| crystal | case | theory | remark | harmonic wavenumber [cm-1] |
|---|---|---|---|---|
| amorphous SiO2 surface model (OH coverage = 4.1 nm⁻²) | band of the twist of CH2 bonded to C and Si (mixed with the rock of CH3 bonded to C; the higher in wavenumber of 2 such; one mode per cell) at the reacting site after the step O-H* + O-Si(nPr)Cl2* → (O)2Si(nPr)Cl* + HCl (earlier: Si(nPr)Cl3 binds at O-H and loses Cl as HCl), 1.5 nm² supercell | GGA-PBEsol | such values missed their lab check in r2SCAN+rVV10; one small patch, and a learned potential made the glass; the product may have lower forms | 1183 |